Ge(100)-(2×1)-H with H–Ge–Ge–H dimers, after uptake of 3.1 O per nm², lateral cell area of 1.28 nm² by r2SCAN+rVV10 (remark: a rebuilt layer, which a real surface needn't reach) => nbb,broken per simulation cell 1
Si0.5Ge0.5(100)-(2×1) with one H per dimer atom and 4.9 Cl per nm² substituted for H, recoil ejection of GeCl from the surface, kick along the outward normal to the group GeCl as a whole, which has 2 Ge-Si and 1 Ge-Ge bonds to the surface and whose Ge lies 2.10 Å below the highest atom, 1.22 nm² cell at 0 K by r2SCAN molecular dynamics (remark: not checked against measurements; the threshold for a recoil of one of its atoms alone could be quite different) => recoil energy at the ejection threshold 7.11 eV, threshold recoil energy / frozen-atom removal energy 1.36
monoclinic HfO2 in P21/c, S on O's site next to W on Hf's site, charge -1, spin 3/2, on the O site with 3 Hf at a mean 2.08 Å, about C1 symmetry, nucleus: S with 1 W at 2.29 Å and 2 Hf at 2.40 to 2.49 Å, part of the defect, 2.29 Å from the atom with the most spin by PBEsol on HSE06 geometries (remark: the isotropic part lacks core polarization) => isotropic ³³S hyperfine constant -2.23 MHz, dipolar part T of the ³³S hyperfine tensor (A∥ = A_iso + 2T) -0.97 MHz
zinc-blende CdTe in F-43m, interstitial Ru by r2SCAN+rVV10 (remark: this charge state isn't settled) => dNN(Ru–Te) at q = +2 2.73 Å
Si–O bond cleavage in SiF3-OSi(OH)3 (a cluster model of SiO2) by F⁻ in aqueous solution, +1 explicit H2O, [etchant] = 1 M, associative route by DLPNO-CCSD(T)/CBS//B3LYP-D4 plus ωB97M-V/SMD solvation (remark: this method missed its lab check; with so few waters the separated reactants lie too high, so the etchant seems too reactive) => relative Gibbs energy of the post-reaction complex (25 °C, separated reactants as zero) -68.1 kJ/mol
pristine InP(110), band of the In-N stretch of N bonded to two C and In (mixed with the skeletal bend at N bonded to two C and In; one mode per cell) at the reacting site after the step SiMe3(NMe2) → SiMe3* + NMe2*, lateral cell size 1.5 nm² by rev-vdW-DF2 (remark: the product may have lower forms) => harmonic vibrational frequency 482 cm^-1
amorphous In-Ga-Zn oxide (In:Ga:Zn = 2:3:1), O atom (bonded to 2 In and 2 Ga; 2.74 Å from the defect) at an O vacancy (charge +2; the missing O was bonded to 1 In and 2 Ga; nearest metals Ga at 1.9 Å, Ga at 2.3 Å, In at 2.5 Å, In at 3.0 Å and Ga at 3.2 Å) by LAK on r2SCAN geometries (remark: such values missed their lab check; a learned potential made the glass) => ¹⁷O C_Q -1.80 MHz
α-cristobalite SiO2(101) slab with 4.9 single Si–OH groups per square nanometer of surface, reaction O-AlMe2* + MeNH2 → O-AlMe(NHMe)* + CH4 (co-reactant's ligand exchange; following O-H* + AlMe3 → O-AlMe2* + CH4; the grafted Al is bonded to one O and one OH of the surface), periodic cell with a 1.63 nm² cross section by RPBE//r2SCAN+rVV10 (remark: not checked against measurements; includes a rearrangement of the surface) => reactant Ead (negative for exothermic adsorption) -0.85 eV
reaction Al(EtCp)Cl* → Al(EtCp)* + Cl* on Al/Ru-terminated RuAl(110) by r2SCAN+rVV10//rev-vdW-DF2 (remark: the same calculation in rev-vdW-DF2 missed its lab check; an adsorbate's ring lies on the surface, and has nearly left its metal; the slab's lower magnetic state isn't used) => ETS − EIS, with the adsorbed reactant as initial state 0.50 eV
Ru in P63/mmc, S migration by the interstitial mechanism, in the slowest direction, along [001] by RPBE + harmonic transition-state theory on rescaled r2SCAN geometries and vibrations (remark: not checked against measurements; the small cell strains the interstitial, raising its energy; the small cell strains the saddle, raising its energy; most of the impurity would be trapped at vacancies, so a measured diffusivity would be lower) => log10 diffusivity (m²/s, T = 100 °C) -20.3, log10 diffusivity (m²/s, T = 400 °C) -14.1, log10 diffusivity (m²/s, T = 800 °C) -11.2, diffusion Ea (local Arrhenius slope, 400 °C) 1.02 eV, log10 D0 (D0 in m²/s, T = 400 °C) -6.4
amorphous In-Ga-Zn oxide (In:Ga:Zn = 2:1:1), random O atom, defect-free by r2SCAN with half a core hole (remark: such values missed their lab check; a learned potential made the glass) => mean O K-edge centroid energy for O bonded to 1 In, 2 Ga and 1 Zn (4 sites, 528–548 eV window, 1 eV broadening, calibrated against the experimental ZnO peak) 539.01 eV, mean O K-edge centroid energy for O bonded to 1 In, 1 Ga and 1 Zn (5 sites, 528–548 eV window, 1 eV broadening, calibrated against the experimental ZnO peak) 538.71 eV
4H-SiC, defect pair of S substituting for C and the N interstitial, 4H polytype, charge 0, spin 1/2, on the hexagonal site of C, about C1 symmetry, nucleus: C with 4 Si at 1.86 to 1.90 Å, 1.86 Å from the atom with the most spin by DD-PBE0 on HSE06 geometries (remark: this charge is never the stable one; rough, as it's sensitive to the k-mesh) => isotropic ¹³C hyperfine coupling constant 25.7 MHz, ¹³C anisotropic hyperfine parameter b (A∥ = a + 2b) 1.94 MHz
substitutional Ga on the Zr site in amorphous Zr41Si11N48, averaged over sites by r2SCAN meta-GGA (remark: not checked against measurements; a learned potential made the glass; sites were chosen for an easy hop of the host's atom) => jump barrier into an adjacent zirconium vacancy 0.75 eV
bare Si(100) in the p(2×2) buckled-dimer reconstruction, C atom (bonded to H, 2 C and Pt; one of 2 alike) of intact adsorbed Pt(MeCp)Me3, surface concentration Γ = 0.85 nm⁻² by r2SCAN on r2SCAN+rVV10 geometries (remark: partly dissociated, with a bond stretched by over 18%; at best metastable, as a reacted form is lower) => ground-state partial charge on C from Bader analysis -0.17 e, Q_Bader of C (final state, incl. core-hole charge) -1.22 e, Bader electrons gained by the adsorbate upon core-hole creation (overestimates the charge transfer) 0.28
Sn_Au at the Σ7 (321)[-111] STGB in fcc Au, 1 Sn atom per 0.32 nm² of GB, loaded normal to the GB at 0 K, lateral dimensions fixed, 44-site bicrystal, minimum width 5.1 Å, GB spacing 12 Å, strain relative to the clean bicrystal length, tension positive by DFT (PBEsol) => normal stress at 0% elongation -1.6 GPa, normal stress at 3% elongation 3.7 GPa, normal stress at 6% elongation 7.1 GPa, normal stress at 9% elongation 9.1 GPa, normal stress at 10.5% elongation 9.8 GPa
amorphous multicomponent oxide with In, Ga and Zn cations in a mole ratio of 1:1:2, O atom (bonded to 1 In and 2 Zn; 2.81 Å from the defect) at interstitial H (charge -1; as H on metal; nearest metals Zn at 1.7 Å, Ga at 1.7 Å, Zn at 2.6 Å, Ga at 3.2 Å and In at 3.3 Å) by HSE06 on r2SCAN geometries (remark: such values missed their lab check; a learned potential made the glass; usually not the lowest form at this charge; includes a lasting rearrangement of the glass) => ¹⁷O C_Q -2.32 MHz
IrCl(CO)3* → Ir(CO)3* + Cl* on Ir(111) already carrying 5.8 × 10¹⁴ CH3/cm², simulation cell of 1.03 nm² in the surface plane by r2SCAN+rVV10//rev-vdW-DF2 (remark: the same calculation in rev-vdW-DF2 missed its lab check on clean surfaces' barriers; no saddle, as the path falls straight to the products) => Ea,app along the proposed path (gas-phase reactant as reference) -2.76 eV
ionizing electron–NbF5(NH3) collision producing NbF5 + NH3⁺ + 2e in the gas phase by CCSD(T)//ωB97X-D3(BJ) (remark: not checked against measurements) => 0 K thermochemical limit for the reaction 11.37 eV
bare Mo(110), band of the symmetric stretch of H bonded to Mo and Si (mixed with the antisymmetric stretch of H bonded to Mo and Si; 2 modes per cell) at the reacting site after the step SiH2Cl2 → SiH2Cl* + Cl*, 1.1 nm² cell by r2SCAN+rVV10 (remark: such values missed their lab check in r2SCAN+rVV10; the product may have lower forms) => intensity-weighted average harmonic wavenumber 1547 cm^-1, vibrational wavenumber in the harmonic approximation with hydrogen exchanged for deuterium 1100 cm^-1
alpha-Al2O3, defect pair of F substituting for O and Hf substituting for Al, most stable geometry for each charge state by DD-r2SCAN (remark: the supercell may bias an open shell's anisotropy; not checked against measurements) => lowest principal value of the force dipole tensor at defect charge q = -1, Fermi level at the top of the valence band (positive when it dilates the crystal) 14.7 eV, middle eigenvalue of the elastic dipole tensor, charge state -1, EF at the valence band maximum (positive for lattice expansion) 26.6 eV, maximum eigenvalue of the elastic dipole tensor Pij for q = -1 and EF = E_VBM (positive = expansive) 36.8 eV
polar orthorhombic (Pca21) Hf0.5Zr0.5O2 with uncompensated vacancies on 3.12% of the O sites, (111) film at +2% biaxial strain, one quasi-random Hf16Zr16O62 cell, uniform polarization reversal with oxygen crossing the cation planes, through Pbcm by DFT-LDA (remark: not checked against measurements) => polarisation switching barrier 147.3 meV per formula unit, energy difference between the reversed and initial states at fixed dopant positions -2.0 meV per formula unit, spontaneous polarization Ps (half the switched charge along c) 67.7 μC/cm²
the reaction WF6(g) + 6 SiH(CH3)3(g) → W(s) + 6 SiF(CH3)3(g) + 3 H2(g) by optB88-vdW//rev-vdW-DF2 (remark: this method missed its lab check, putting depositions too far uphill) => ΔE_rxn (electronic) -5.43 eV, ΔG at 200 °C with each gas at 1 bar -6.63 eV, ΔG at 300 °C with each gas at 1 bar -6.85 eV, ΔG at 400 °C with each gas at 1 bar -7.09 eV
post-reaction complex of the gas-phase protolysis Mo(CH3O)2F4 + CH3OH → Mo(CH3O)3F3 + HF, singlet spin state by ωB97X-V => Hirshfeld group charge Q of the atoms originating from the first reactant -0.11 e
interstitially incorporated Ir in amorphous MgAl2O4, defect charge 0, ensemble average over cells by PBEsol on r2SCAN geometries (remark: not checked against measurements; a learned potential made the glass; a lower path may be missing) => diffusion barrier for 10 Å of travel starting at the global-minimum site 2.52 eV